Calculated properties

H-covered GaN(0001), reaction GaCH3(g) → GaCH3* (adsorption of a growth species), H on three top atoms in four, 1.05 nm² cell
functional: r²SCAN+rVV10
remark: not checked against measurements
energy change on adsorption ΔE: -2.50 eV

clean Si(111)-2×2 adatom surface, reaction As2(g) → As2* (adsorption of a growth species), 1.54 nm² cell
functional: rev-vdW-DF2//r²SCAN+rVV10
remark: not checked against measurements; a bond of the slab itself opens; includes a rearrangement of the surface
energy change on adsorption ΔE: -2.98 eV